Calculated properties

- Al3PtTi2 (P63/mmc), (10-10) surface, slab thickness = 8.9 Å: HSE06 electronic density of states near the Fermi level (within about 0.2 eV) 0.393 states/eV per atom, spin polarisation near the Fermi level -9.99 %, maximum spin magnetic moment on a single atom 1.116 μ_B
- Al2Au4MgSc (R-3m), neutral vacant Mg site (Va_Mg), 32-atom cell, μi = μi(pure element): r2SCAN defect formation enthalpy ΔHf 1.02 eV
- CoNi6Pt (P-6m2): HSE06 (remark: doubtful: the cells may be in different spin or electronic states, so their differences needn't come from the stated change) electronic density of states near the Fermi level (within about 0.4 eV) 0.371 states/eV per atom, spin polarisation near the Fermi level -40.21 %, maximum spin magnetic moment on a single atom 2.301 μ_B
- CaCsI3 (R-3c): r2SCAN volume per atom 46.5 Å³ per atom
- Sc3O (P6322), (11-20) surface, 11.1 Å film: r2SCAN surface formation energy 1.55 J m⁻²
- MgO (Fm-3m), Hf substituting for Mg, 1 in 27: r2SCAN total spin moment ms of the cell 1.926 μ_B
- Co2PtNi4 (Imm2), (010) surface, 8.7 Å film: r2SCAN-L calculated band gap Eg 0.00 eV
- As4BeGe2Zn (I-4): WC reciprocal of the direction-averaged inverse hole effective mass 0.120 m_0
- Co2SiZn (P4/mmm), (110) surface, slab thickness = 7.6 Å: optPBE-vdW electronic density of states near the Fermi level (within about 0.2 eV) 0.804 states/eV per atom
- CdPb2SeTe2 (C2/m), (100) surface, slab thickness = 13.0 Å: HSE06 surface formation energy 0.22 J m⁻²
- SnC7 (P-43m): vdW-DF-cx K0 271 GPa
- GaSc2Zn (Fm-3m), (110) surface, slab thickness = 9.3 Å: N12 electronic density of states near the Fermi level (within about 0.2 eV) 0.942 states/eV per atom